Simulation summary

At the transition-state theory on HSE06-D3(BJ)//r2SCAN+rVV10 level, the reaction O-[C3H9Si]* + HfCl4 → O-HfCl3* + [C3H9Si]Cl at a full inhibitor layer of (dimethylamino)trimethylsilane (bound by SiMe3(NMe2) + H* → SiC3H9* + C2H7N; 2.8 per nm²) on amorphous SiO₂ surface bearing 4.1 OH groups per nm² (A = 1.45 nm², P = 10 Pa) (remark: not checked against measurements; one patch of a glass that a learned potential made; the slab has a lower form; with estimated vibrations) shows a log10 of the rate constant of the reaction from the adsorbed state in s⁻¹ (250 °C) of -2.7.
According to transition-state theory on ωB97M-V//r2SCAN+rVV10, the reaction Ru(tmm)(CO)3 → Ru(tmm)(CO)2* + CO (Ru(tmm)(CO)3 = tricarbonyl(trimethylenemethane)ruthenium) at a full inhibitor layer of CF3COOH (bound by CF3COOH + NH2* → C2O2F3* + NH3; 3.4 per nm²) on a-Si₃N₄ with 4.3 NH₂/nm² and 4.3 NH/nm² (A = 1.16 nm², P = 10 Pa) (remark: not checked against measurements; its edge-sharing tetrahedra may be unusually reactive; one patch of a glass that a learned potential made; the slab has a lower form; with estimated vibrations) has a log10 of the rate constant of the reaction from the adsorbed state in s⁻¹ (250 °C) of -5.3.